Computed values

Heusler Au$_2$MnAl, (110)-oriented surface, Au$_2$MnAl-terminated, with Au$_2$MnAl beneath | DFT (r2SCAN) | tensile surface stress averaged over directions 2.8 N/m
Zn$_3$Se$_2$S [Cc], (101)-oriented surface, Zn$_3$Se$_2$S-terminated, with Zn$_3$Se$_2$S beneath, from the bulk band edges | hybrid DFT (HSE06) | electron affinity 3.73 eV
Sc4HfAg3 [P4/mmm], (001) surface, ending in Ag over Sc | DFT (r2SCAN) | work function 3.99 eV
SrCuTeF [P4/nmm], $\mathrm{Te_{F}}$ defect | r2SCAN with HSE06 band edges | unpaired electrons (charge 0) 1 | unpaired electrons (charge -1) 0.00
tetragonal LaVO$_4$, vanadium self-interstitial, defect formation energy minimized over growth conditions | r2SCAN with HSE06 band edges | formation energy with Fermi level in mid gap -0.82 eV
C4H8K2N4NiO10 [P21/c], (11-1) surface, ending in O (out of CHON) over half a plane of C2O2, H2O2, KHO2N, C, CHN (out of CHON) and KHO, from the bulk band edges | r2SCAN+U+rVV10 | ionization energy 5.22 eV
Cu$_2$ZnSnSe$_3$S [P1], $\mathrm{Vac_{Cu}}$ defect, 1a position with (x, y, z) = (0.3, 0.76, 0.53) | hybrid DFT (HSE06) | transition level above valence band (0/-1) 0.03 eV | transition level below conduction band (0/-1) 0.87 eV
Sr3Al2As4 [C2/c], neutral Al vacancy, Al-rich | r2SCAN+rVV10 | formation energy 3.73 eV
Nd(IO3)3 [P21/c], interstitial H, in equilibrium with the phases into which the crystal would decompose | r2SCAN with HSE06 band edges (remark: further charges may be stable) | formation energy with Fermi level at valence band top (charge +1) -1.24 eV | formation energy with Fermi level at valence band top (charge 0) 2.10 eV | formation energy with Fermi level at valence band top (charge -1) 5.35 eV
M-YTaO4 [C2/c], Cl on O's site, site 8f at 0.16 0.29 0.66 | r2SCAN with HSE06 band edges (remark: further charges may be stable) | transition level above valence band (+1/0) 4.26 eV | transition level below conduction band (+1/0) 1.46 eV
In$_2$AsSe [R$\bar{3}$m], neutral $\mathrm{Vac_{Se}}$ defect, at the Se-rich extreme | DFT (r2SCAN) | formation energy 2.68 eV
BaHf(BO$_3$)$_2$ [R$\bar{3}$c], $\mathrm{Vac_{B}}$ defect | r2SCAN with HSE06 band edges (remark: further charges may be stable) | transition level above valence band (-2/-3) 2.76 eV | transition level below conduction band (-2/-3) 3.83 eV
zinc-blende SiGe, $\mathrm{B_{Ge}}$ defect, ordered alloy | hybrid DFT (HSE06) (remark: shallow levels aren't counted) | only stable charge -1 e
InAl$_3$Sb$_4$ [P$\bar{4}$3m], (210)-oriented surface, Sb-terminated, with 2 Al beneath, from the bulk band edges | r2SCAN+rVV10 | ionization energy 4.80 eV
Ag3MgF6 [P21/c], (001) surface, ending in Ag over F, from the bulk band edges | hybrid DFT (HSE06) | electron affinity 5.57 eV
Ag$_2$InGaSe$_4$ [I$\bar{4}$], $\mathrm{H_{i}}$ defect | r2SCAN+rVV10 with HSE06 band edges (remark: further charges may be stable) | transition level above valence band (+1/-1) 1.17 eV | transition level below conduction band (+1/-1) 0.01 eV
Gd$_2$SiO$_5$ [C2/c] | DFT (r2SCAN) | energy above hull 0.0 meV/atom | cohesive energy 6.94 eV/atom | density 6.32 g/cm³; vs measured: Gd2SiO5 (P21/c): density = 6.71 g/cm³
LiNbO3-type MgTiO$_3$ [R3c], $\mathrm{Vac_{Ti}}$ defect | r2SCAN with HSE06 band edges (remark: further charges may be stable) | transition level above valence band (+4/+3) 0.89 eV | transition level below conduction band (+4/+3) 4.22 eV | transition level above valence band (+3/+1) 1.07 eV | transition level below conduction band (+3/+1) 4.04 eV | transition level above valence band (+1/0) 1.87 eV | transition level below conduction band (+1/0) 3.24 eV
CaFe2O4-type MgAl$_2$O$_4$, $\mathrm{Al_{Mg}}$ defect, defect formation energy minimized over growth conditions | r2SCAN with HSE06 band edges | formation energy with Fermi level at valence band top (charge +1) -2.69 eV | formation energy with Fermi level at valence band top (charge 0) 3.15 eV | formation energy with Fermi level at valence band top (charge -1) 9.43 eV
SrTiO$_3$ [P2$_1$/m], (11$\bar{1}$)-oriented surface, O-terminated, with 2 O beneath | DFT (r2SCAN) | surface energy 0.64 J/m2
YAgBi$_2$S$_5$ [Cmc2$_1$] | r2SCAN+rVV10 | exfoliation energy without relaxing the layer 115.5 meV/Å² | layer spacing in the crystal 8.62 Å | shortest contact between layers 3.18 Å
AgNiSbS$_3$ [P2$_1$2$_1$2$_1$], $\mathrm{Ni_{Ag}}$ defect | r2SCAN with HSE06 band edges | zero phonon line (hole capture at charge 0) 0.87 eV | relaxation energy (hole capture at charge 0) 0.07 eV | emission peak if radiative (hole capture at charge 0) 0.80 eV | emission width at 300 K (hole capture at charge 0) 0.14 eV
MgZn$_4$O$_5$ [P3m1], $\mathrm{Mg_{i}}$ defect | r2SCAN with HSE06 band edges (remark: further charges may be stable) | transition level above valence band (+2/+1) 2.50 eV | transition level below conduction band (+2/+1) 0.22 eV | transition level above valence band (+1/0) 2.67 eV | transition level below conduction band (+1/0) 0.05 eV
orthorhombic Mn$_2$B, (010)-oriented surface, Mn-terminated, with Mn$_2$B$_2$ beneath | DFT (r2SCAN) | tensile surface stress averaged over directions -0.3 N/m
zinc-blende GaSb, $\mathrm{H_{i}}$-$\mathrm{Be_{Ga}}$ pair | DFT (r2SCAN) | binding energy (positive if they attract) (Be_Ga(-1) + H_i(+1) → Be_Ga–H_i(0)) 0.49 eV
CdMoTeO$_6$ [P$\bar{4}$2$_1$m], $\mathrm{Te_{Mo}}$ defect, defect formation energy minimized over growth conditions | r2SCAN+rVV10 with HSE06 band edges | formation energy with Fermi level in mid gap 1.21 eV
GdAgSe$_2$ [I4$_1$md], (100)-oriented surface, GdAgSe$_2$-terminated, with GdAgSe$_2$ beneath, from the bulk band edges | hybrid DFT (HSE06) | ionization energy 4.43 eV
α-TeO$_2$, $\mathrm{Ni_{Te}}$ defect | DD-RSH-CAM | transition level above valence band (+3/-2) 1.14 eV | transition level below conduction band (+3/-2) 3.77 eV
AuSbO$_3$ [C2/m], $\mathrm{C_{O}}$ defect, Wyckoff position 8j (0.13, 0.19, 0.33), chemical potentials set by the decomposition products | r2SCAN with HSE06 band edges (remark: further charges may be stable; The perfect crystal gains by a distortion that a defect or a carrier set off in another calculation, so it is probably unstable at 0 K, and these numbers are for the undistorted form) | formation energy with Fermi level in mid gap 8.61 eV
La$_3$CuO$_2$S$_3$ [Pnma], (013)-oriented surface, O-terminated, with CuO beneath, from the bulk band edges | hybrid DFT (HSE06) | ionization energy 4.20 eV
HfWSi [Pnma], (001)-oriented surface, Hf-terminated, with Si beneath | DFT (r2SCAN) | surface energy 2.67 J/m2
LaOS [Cmce] | DFT (r2SCAN) | theoretical least direct gap 2.36 eV